Calculations on the (101) facet of Zr₄Ga₂S (Pbam) with r²SCAN yield a surface energy of 1.1 J/m2.

With r2SCAN+rVV10, we obtain for HfIr₂ (I4₁/amd) a shear modulus of 132 GPa and a Young's modulus of 341 GPa.